{"formula": "LiS2Y", "sg": "I-42d", "xc": "r2SCAN+rVV10", "V/N [A^3/atom]": 25.1}
{"formula": "AlGaSrTe4", "sg": "P4/nbm", "case": "on the lattice of BaGaAlTe4", "xc": "PBEsol", "lowest zone-center optical phonon frequency (negative if imaginary) [1/cm]": 40.13}
{"formula": "LaTlSe2", "sg": "R-3m", "case": "on the lattice of SmTlSe2", "xc": "HSE06", "computed smallest direct gap [eV]": 2.574}
{"formula": "AsFTe", "sg": "P3m1", "xc": "rVV10", "remark": "doubtful: it relaxed to a cell whose proportions differ from the given one's by over 8%", "heat of formation [eV per atom]": -0.90}
{"formula": "ordered Ga0.5Al0.5N", "sg": "R3m", "xc": "evGW0@r2SCAN", "computed band gap E_g [eV]": 4.51}
{"formula": "CuO3Pt", "sg": "R-3", "xc": "PBEsol+DMFT", "maximum long-time d-shell magnetic moment in the paramagnetic phase [μ_B]": 0.926, "highest instantaneous on-site magnetic moment of the d electrons [μ_B]": 0.979}
{"formula": "SnZr3", "sg": "P63/mmc", "xc": "TASK", "mean density of states in a window of roughly ±0.2 eV centred on E_F [states/eV per atom]": 0.718}
{"formula": "GeH6K2", "sg": "Fm-3m", "xc": "mBEEF", "V/N [A^3/atom]": 14.4}
{"formula": "ordered Mg0.75Cd0.25O", "sg": "Pmmm", "case": "-0.75% uniaxial strain along [100]", "xc": "PBEsol", "lowest zone-center optical phonon frequency (negative if imaginary) [1/cm]": 120.5, "mean electronic dielectric constant ε_∞": 3.967, "n_∞ (orientational average)": 1.992}
{"formula": "Ag2Se2Sr", "sg": "P-3m1", "xc": "LDA", "heat of formation [eV per atom]": -0.89}
{"formula": "Na2AuCoO4", "sg": "Cm", "case": "+0.75% biaxial strain in the (100) plane", "xc": "HSE06", "V/N [A^3/atom]": 14.5}
{"formula": "BaBi2O2Se3Sr", "sg": "Cm", "xc": "HSE06", "lowest zone-center optical phonon frequency (negative if imaginary) [1/cm]": 45.80}
{"formula": "BaB2PbO6", "sg": "R-3", "xc": "HISS", "computed band gap E_g [eV]": 4.84}
{"formula": "CrGaRu2", "sg": "Fm-3m", "xc": "r2SCAN+SOC", "total magnetic moment per atom [μB/atom]": 0.33}
{"formula": "Ca2InO6Sb", "sg": "C2/m", "case": "+0.8% biaxial strain in the (100) plane", "xc": "optPBE-vdW", "V/N [A^3/atom]": 13.3}
{"formula": "ordered Nb3Mo0.5W1.5", "sg": "Amm2", "xc": "r2SCAN", "V/N [A^3/atom]": 17.0}